First-principles data

Sc2NiZn3 in R-3m by DFT (r2SCAN) -> length of lattice vector a 5.095 Å, cell length c 12.53 Å, density ρ 6.094 g/cc, mean nearest-neighbor separation 2.695 Å
tetragonal Mg3RhAg2 in P4/mmm, no. 123 by DFT-PBEsol -> length of lattice vector a 3.156 Å, cell length c 10.02 Å, density ρ 6.513 g/cc, mean nearest-neighbor separation 2.759 Å
BaCrNiAs2 in I-4m2, +3.6% biaxial strain in the (100) plane, other dimensions held by DFT (r2SCAN) (remark: doubtful) -> DOS within ~0.2 eV of E_F 0.402 states/eV per atom, electron spin polarization in an energy window around E_F 97.15 %, maximum local spin moment 3.011 μ_B, energy difference ΔE with respect to the unstrained lattice 24.73 meV atom⁻¹, direction-averaged in-plane stress σ_ip (positive for tension) 4.793 GPa
FrCs3Cl4 in Cmmm by HSEsol -> incompressibility 15 GPa
tetragonal FrRbK2OBr2 in I4mm, no. 107 by DFT (r2SCAN) -> CBM effective mass 0.37 m₀
orthorhombic ordered MoSi0.5Ge1.5 in Amm2, no. 38 by DFT-PBEsol -> DOS within ~0.2 eV of E_F 0.174 states/eV per atom, arithmetic mean of the Voigt and Reuss shear moduli 157.2 GPa, E_VRH 369.3 GPa, directionally averaged bare plasma frequency 2.242 eV, mean ρ_0 × λ over crystal directions 54.04 10⁻¹⁶ Ω m², Hill-averaged Poisson ratio 0.175
orthorhombic TiPb in Cmcm, no. 63 by hybrid DFT (HSE06) -> DOS within ~0.2 eV of E_F 0.355 states/eV per atom, average Fermi velocity 3.262 10⁵ m/s
monoclinic LuYTa2O8 in P2, no. 3 by hybrid DFT (HSE06) -> incompressibility 123 GPa
cubic Ca6TiO8 in Fm-3m, no. 225 by DFT (r2SCAN) -> theoretical E_g (direct) 3.975 eV
Na2SrGeBr6 in R3 by DFT-PBEsol -> volume 31 Å³ per atom
CaCu2Zn2B in P4/mmm, on the lattice of CaRu2Zn2B by HISS -> DOS within ~0.2 eV of E_F 0.214 states/eV per atom
MgNbGa2 in P4/mmm by DFT-PBEsol -> formation energy -0.2 eV/atom